Formula, Space group, Theory, Remark, Result
monoclinic N4 Si1 Ti2, "C2/m, monoclinic", DFT-r2SCAN, -, density 4.06 g/cm³; energy above competing phases 112 meV/atom; cohesive energy 6.19 eV/atom
monoclinic Cd3 Ir1 O6, "P2_1/c, monoclinic", DFT-r2SCAN, -, bulk modulus 149 GPa
rhombohedral Nd1 Ni2 O6 Sb1, "R3, rhombohedral", r2SCAN+U+rVV10, 4f moments left out, net magnetic moment 0.00 μB per atom
BeTa2O6, R32, DFT-r2SCAN, -, theoretical band gap 3.78 eV